Computed values

compound & space group & theory & mean distance from Pt to its 14 nearest neighbours [Å] & mean distance from Cu to its 14 nearest neighbours [Å] \\
\hline
Ru$_4$CuPtAl$_6$ & C2/m & r2SCAN meta-GGA & 2.765 & 2.759 \\